First-principles data

Task: estimate the rev-vdW-DF2//r²SCAN+rVV10 result for the reaction O-ZnEt* + H2O → O-Zn(OH)* + C2H6 (co-reactant's ligand exchange; following O-H* + ZnEt2 → O-ZnEt* + C2H6; the grafted Zn is bonded to one O and one OH of the surface) on OH-covered bixbyite In2O3(111), bridging OH site density 3.4 per nm² (1.78 nm² slab cell) (remark: r2SCAN+rVV10 missed its lab check on barriers).
Answer: energy barrier measured from the adsorbed state 1.35 eV, E_TS relative to separated reactants 0.43 eV and E_a,rev (from adsorbed products) 0.93 eV

Q: What does RPBE on r²SCAN geometries give for a substitutional Cu impurity at the Si site in WSi2 in I4/mmm (chemical potentials bounded by the elemental phases or spontaneous vacancy formation, competing compounds not considered) (remark: not checked against measurements; may not be converged with the cell's size)?
A: The solution energy of Cu under W-rich conditions, relative to bulk Cu is 0.56 eV and the solution energy of Cu under Si-rich conditions, relative to bulk Cu is 1.01 eV.

Q: What does rev-vdW-DF2 give for atomic H adsorbed on Ru(10-15) precovered with 1.8 PhEt per nm² (1.69 nm² cell, PhEt: ethylbenzene) (remark: this method missed its lab check on clean surfaces)?
A: The formation energy w.r.t. H2 gas is -0.64 eV.

Task: estimate the PBE0-D3(BJ) result for gaseous [LuH3]2.
Answer: permanent electric dipole moment 0.00 D, HOMO energy, E_HOMO -7.14 eV, calculated energy difference between the LUMO and the HOMO 5.40 eV, E_ZPE 94.2 kJ mol⁻¹, S°_298 311 J/(mol K) and harmonic wavenumber of the strongest infrared band 1144 cm-1

Task: estimate the r²SCAN on r²SCAN+rVV10 geometries result for a vacuum-separated HfO2 (101) slab containing 5 cation planes and constructed from the tetragonal structure (space group P42/nmc) (planes indexed using lattice constants 3.6, 3.6, 5.2 Å, after adsorption of 3 H2O on each face of the 45 Å² cell) (remark: not checked against measurements; it may have no barrier to the lower form; sensitive to the arrangement of H; only metastable).
Answer: absolute vacuum-level difference between the two surfaces 0.00 eV

Q: What does PBE0-D3(BJ)//ωB97X-D3(BJ) give for dissociative ionization of gaseous MoF4Cl into MoF4 + Cl⁺ + 2 e⁻ by electron impact (remark: not checked against measurements)?
A: The 0 K thermochemical threshold energy is 15.62 eV.

Q: What does r²SCAN give for a pair made of interstitial H and an O interstitial in cubic Y2O3 (q = -1)?
A: The Bader charge of one Y atom 2.8 Å from the defect center is 2.23 e, the q_Bader(O) averaged over 2 atoms 2.9 Å from the defect center is -1.44 e, the Bader charge of one O atom 3.2 Å from the defect center is -1.45 e, the q_Bader(O) averaged over 2 atoms 3.5 Å from the defect center is -1.47 e, the Bader charge of one O atom 3.6 Å from the defect center is -1.47 e and the Bader charge of one Y atom 3.8 Å from the defect center is 2.21 e.

Q: What does ωB97M-V//ωB97X-D3(BJ) give for gaseous ZnCl2(C2H4) (name: dichloro(ethylene)zinc) (remark: not checked against measurements)?
A: The ionization energy without geometry relaxation is 10.81 eV, the vertical electron affinity is 0.13 eV, the AEA is 1.25 eV and the negative-ion vertical detachment energy is 2.41 eV.

Q: What does HSE give for interstitial Ta in 2H-WS2 in P63/mmc?
A: The Ta–S nearest-neighbour bond length for charge +2 is 2.49 angstrom, the Ta–S nearest-neighbour bond length for charge 0 is 2.30 angstrom and the Ta–S nearest-neighbour bond length for charge -1 is 2.28 angstrom.

Task: estimate the r²SCAN+rVV10 result for one Ar atom in phosphorus-doped oxide (PSG) with 1 P per 8 Si (Si32P4O74 cell) (single-cell bottleneck in a ring containing 9 silicon and 9 oxygen atoms, center-to-nearest-atom distance 1.56 Å in the pristine glass, closest approach 2.63 Å between Ar and O) (remark: the glass is a bond-switching model).
Answer: length of the activated jump 3.8 angstrom, greatest start-to-end displacement of an atom of the glass matrix in the activated hop 1.6 angstrom, single-hop migration barrier from the shallower site (coarser settings) 0.70 eV and activation energy for that single hop out of the deeper well (coarser computational settings) 1.23 eV

Q: What does harmonic transition-state theory on r²SCAN+rVV10//rev-vdW-DF2 give for splitting of AlH(N(CH3)2)* into AlH* and N(CH3)2* on the Al/Ni termination of NiAl(110) (remark: the same calculation in rev-vdW-DF2 missed its lab check on barriers)?
A: The log10 k_f(200 °C) in s⁻¹ is 2.1, the log10 k_f(300 °C) in s⁻¹ is 3.9, the log10 k_f(400 °C) in s⁻¹ is 5.2 and the base-10 logarithm of the per-site reverse rate constant in s⁻¹ at 300 °C and unit coverages is 10.7.

Q: What does GGA-PBEsol give for an O vacancy in an Ru(0001)/amorphous SiO2/Ru(0001) stack with 1.1 more O per nm² (interface #2, 1.8 Å from the electrode's outermost atomic layer, first shell of 2 Ru and 1 Si, 10.5×10¹³/cm²) (remark: one site in one model)?
A: The electrons donated by the defect to the electrode (Bader) is 0.52.

Q: What does r²SCAN + T-matrix and Boltzmann transport give for interstitial H in BN in F-43m (1E20 defects/cc, defect charge -1, free-carrier scattering off) (remark: this method missed its lab check on dopants that give free carriers; the defect's scattering is probably a little low)?
A: The average defect scattering rate of 3 THz phonons from the force-constant difference alone is 0.17 ns⁻¹, the average defect scattering rate of 4 THz phonons from the force-constant difference alone is 0.61 ns⁻¹, the average defect scattering rate of 6 THz phonons from the force-constant difference alone is 4.3 ns⁻¹, the average defect scattering rate of 8 THz phonons from the force-constant difference alone is 25 ns⁻¹, the average defect scattering rate of 12 THz phonons from the force-constant difference alone is 210 ns⁻¹ and the average defect scattering rate of 16 THz phonons from the force-constant difference alone is 100 ns⁻¹.

Q: What does PBEsol ΔSCF on r²SCAN+rVV10 geometries give for a B atom (in B2H6; bonded to 4 H) of reacted B2H6 (rearranged) on a-Si3N4 with 4.3 NH2/nm² and 4.3 NH/nm² (surface concentration Γ = 0.86 nm⁻²) (remark: not checked against measurements; one small patch, and a learned potential made the glass; the surface is metastable, as it has a lower form; other products may be lower)?
A: The B 1s core-level shift with respect to B bound to 4 H and another B in gaseous B2H6 is -4.47 eV.

Task: estimate the PBE0-D3(BJ)//ωB97X-D3(BJ) result for the gas-phase reaction Ti(N(CH3)2)4 + Si(NH2)4 → Ti(NHSi(NH2)3)(N(CH3)2)3 + HN(CH3)2 (second reactant: a molecular model of an amino group; surface modeled: silicon nitride) (remark: not checked against measurements; the new group bends back onto the metal, which a surface may not allow).
Answer: Δ_rH(298 K) -9.8 kJ mol⁻¹

Task: estimate the r²SCAN result for a vacancy of Si next to interstitial H in HfSiO4 in I41/amd (charge -3, atom: Hf with 8 O at 2.01 to 2.59 Å, 2.7 Å from the defect).
Answer: ground-state q_Bader(Hf) 2.69 e and change in Hf Bader charge relative to the perfect crystal -0.05 e